DFT results

orthorhombic Au1 Hf1 Pt2 in No. 59 by r²SCAN => minimum hafnium–gold bond distance d_min 2.85 Å, minimum hafnium–platinum bond distance d_min 2.85 Å
Na2AgPaBr8 in P2/m by r2SCAN+rVV10 => average Bader volume of Na 9.9 Å3, average Bader volume of Ag 22.6 Å3, average Bader volume of Pa 19.0 Å3, average Bader volume of Br 39.7 Å3
Sc2At3 in C2/m by r2SCAN+rVV10 => calculated density 6.53 g cm⁻³, E_form (SOC) -0.809 eV/atom
monoclinic Hf1 K3 Sc2 Te6 in No. 12 by r2SCAN+rVV10 => N(E_F) with SOC 0.43 per eV per atom
monoclinic Cl2 F2 Fe1 K2 in No. 12 by r2SCAN+U => calculated minimum vertical gap between the valence and conduction bands 3.95 eV
monoclinic Al1 K1 S2 in No. 15 by r2SCAN+rVV10 => splitting of the top two valence bands 0.34 eV
rhombohedral F6 Ni1 Sr1 in No. 166 by r2SCAN+U shifted to the HSE06 gap => threshold energy for direct absorption of 1 per micrometer 4.20 eV, calculated blueshift of the absorption onset from the bandgap 0.26 eV, threshold energy for direct absorption of 10 per micrometer 4.53 eV, absorption coefficient at 589 nm from direct transitions 0.00 per μm, photovoltaic efficiency limit of a 0.5 μm film from direct optical transitions 0.0 %
MgHfSe3 in Cmc21 by r2SCAN+rVV10 => average Bader volume of Mg 6.0 Å3, average Bader volume of Hf 13.6 Å3, average Bader volume of Se 34.2 Å3
tetragonal Fe1 Pt1 Ta4 in No. 124 by r²SCAN => minimum Fe–Fe interatomic distance 2.54 Å, minimum Pt–Pt interatomic distance 2.54 Å, minimum tantalum–iron bond distance d_min 2.61 Å
KGa2UCl8 in P2/m by r2SCAN+rVV10 => abs(m_spin) on U (SOC) 1.02 Bohr magnetons
hexagonal Fe1 Pt1 Rh6 in No. 187 by r²SCAN => mean net atomic charge of Fe from Bader analysis 0.81 e, mean net atomic charge of Rh from Bader analysis -0.08 e, mean net atomic charge of Pt from Bader analysis -0.32 e
trigonal Ge2 O7 Tl6 in No. 147 by r2SCAN shifted to the HSE06 gap => long-wavelength limit of the optical refractive index n_∞ 2.10, ε_∞ 4.41, refractive index at 589 nm 2.23, birefringence Δn at long wavelengths 0.019, birefringence at 589 nm 0.025, threshold energy for direct absorption of 1 per micrometer 3.17 eV
CaRuIrP2 in P3221 by r²SCAN => imaginary part of the dielectric constant due to interband transitions at 3 eV 13, imaginary part of the dielectric constant due to interband transitions at 5 eV 8.0
monoclinic Cs2CaAg2(SCN)6·2H2O in No. 14 by r2SCAN+rVV10 shifted to the HSE06 gap => long-wavelength limit of the optical refractive index n_∞ 1.84, ε_∞ 3.38, refractive index at 589 nm 1.89, birefringence Δn at long wavelengths 0.251, birefringence at 589 nm 0.280, Abbe value 23
monoclinic O12 W2 Y5 in No. 12 by r2SCAN+U => C46 10.2 GPa
trigonal Ac1 Co1 Ir1 O6 in No. 149 by r2SCAN+U => C11 239 GPa, C12 127 GPa, C13 104 GPa, C33 192 GPa, C44 55.5 GPa, C15 25.0 GPa
tetragonal Cu9 Ga2 Ge1 in No. 123 by r²SCAN => density of states at the Fermi level 0.28 per eV per atom
Li2Ga2GeS6 in Fdd2 by r²SCAN => E_hull 33 meV atom⁻¹, cohesive energy of the solid 3.71 eV/atom, calculated density 2.89 g cm⁻³
BaZn(SeO3)2 in P21/c by r²SCAN => density of states effective mass for electrons 4.4 m0, N_c at 300 K 2.3e+20 per cm³, energy separation to the next conduction band 0.00 eV, effective mass of a hole (m*_h) 6.5 m0, hole DOS mass m_dh 8.5 m0, N_V (300 K) 6.2e+20 per cm³
tetragonal Ag1 Ge4 Te5 in No. 139 by r2SCAN+rVV10 => bare Drude plasma energy 3.88 eV, lowest principal unscreened plasma frequency 3.79 eV, lowest plasmon energy 16.43 eV, localized surface plasmon resonance quality factor −ε_1/ε_2 at 633 nm 0.62, solar absorptance of an opaque sample 28 %, VLT (10 nm film) 11 %
orthorhombic Bi in No. 65 by r2SCAN+rVV10 => bulk elastic modulus 40 GPa [experiment: Bi (R-3m): bulk modulus = 32.6 GPa]
hexagonal Co1 Ga5 Sc3 in No. 189 by r²SCAN => CIELAB lightness 78, a* value 2, CIELAB b* 5, C* 5
tetragonal Fe1 Ir1 Ti1 Zn1 in No. 119 by r²SCAN => N(E_F) with SOC 0.37 per eV per atom, cohesive energy with SOC 4.68 eV/atom
orthorhombic Al1 Ga3 Sr2 in No. 69 by r²SCAN => density of states at the Fermi level 0.42 per eV per atom
C12H8CuMo3N4O11 in P-1 by r2SCAN+rVV10 => number of 2p electrons per oxygen atom in filled states 4.7, O 2p-band center vs. VBM (occupied states) -3.27 eV, number of 2p electrons per nitrogen atom in filled states 3.3, N 2p-band center vs. VBM (occupied states) -4.82 eV, number of 1s electrons per hydrogen atom in filled states 0.7, H 1s-band center vs. VBM (occupied states) -6.37 eV
K2AcPuTe4 in P2/m by r2SCAN+rVV10 => conduction-band effective mass at 9° from the a axis 7.2 m0, electron effective mass along b 23 m0, electron effective mass at 9° from c* 43 m0
parahopeite (Zn3(PO4)2·4H2O) by r²SCAN => density of states effective mass for electrons 0.46 m0, N_c at 300 K 7.8e+18 per cm³, energy separation to the next conduction band 2.43 eV, effective mass of a hole (m*_h) 8.4 m0, hole DOS mass m_dh 8.8 m0, N_V (300 K) 6.5e+20 per cm³
Aurivillius-phase SrBi2Ta2O9 in Cmc21 by r²SCAN => electron band mass 0.56 m0
tetragonal Au1 Ti4 Zn1 in No. 123 by r²SCAN => C11 212 GPa, C12 72.5 GPa, C13 121 GPa, C33 154 GPa, C44 113 GPa, C66 64.2 GPa
tetragonal Ag2 Ge1 Mn1 S4 in No. 82 by r²SCAN => calculated VBM–CBM gap 1.56 eV
cubic Cu1 In1 Pt1 Zr1 in No. 216 by r²SCAN => N(E_F) with SOC 0.35 per eV per atom
Li2In2TeS3 in C2 by HSE => calculated minimum vertical gap between the valence and conduction bands 2.75 eV, calculated band gap in the presence of spin-orbit coupling 2.67 eV, calculated SOC-corrected minimum direct gap 2.67 eV